Calculated properties

When ZrTiPbN2 (space group Cmcm) (on the lattice of ZrTiPbO2) is calculated with DFT (PBEsol), the calculated band gap is 0.00 eV. When HfK₂PbTe₄ (space group P2/m) is calculated with DD-PBE0, the calculated band gap is 0.90 eV. We ran hybrid DFT (HSE06) on ZrV3Ru4 (space group P4/mmm) and found that its calculated band gap is 0.00 eV. When WRuNi2 (space group I4/mmm) is calculated with HISS, the calculated band gap is 0.00 eV. We ran PBE0-1/3 on BaNb₄O₁₂Sr (space group P2/m) and found that its calculated band gap is 5.72 eV. As measured, Ba0.5Sr0.5Nb2O6 (alloy, P4bm) has a band gap of 3.4 eV (indirect, with tail to 2.6 eV, photoelectrolysis quantum efficiency). We ran hybrid DFT (HSE06) on CuTiY (space group P4/nmm) and found that its calculated band gap is 0.00 eV. When Mo₃Se₄Te₄W (space group P3m1) (applied [1-100]–[11-20] shear of +2.25%) is calculated with HSE06+D3(BJ), the calculated band gap is 0.65 eV. We ran hybrid DFT (HSE06) on NbPt (space group Amm2) ([001] axis strained uniaxially by +1%) and found that its calculated band gap is 0.00 eV. In the lab, unstrained NbPt (phase not stated) shows a band gap of 0 eV (a metal, no gap). We ran hybrid DFT (HSE06) on NbO₄Sb (space group Cmc2₁) and found that its calculated band gap is 3.32 eV. In the lab, NbO4Sb (Pna21) shows a band gap of 3.1 eV (powder). We ran SOGGA11 on LaS₂Sc (space group P4/mmm) (at the lattice parameters of LaYS₂) and found that its calculated band gap is 0.00 eV. When AuBCa₂ (space group R3m) is calculated with hybrid DFT (HSE06), the calculated band gap is 0.00 eV. When Ca₄Mg₂STe₅ (space group C2/m) is calculated with r2SCAN+D3(BJ)-ATM, the calculated band gap is 2.18 eV.